Calculated properties

GGA-PBEsol gives Sc2TiO in P6_3/mmc (+2% (0001) biaxial strain) a volume of 15.9 A^3/atom.
LDA predicts that CrFeIr2 in Pmmm (+2% (001) biaxial strain) has a volume of 12.7 A^3/atom.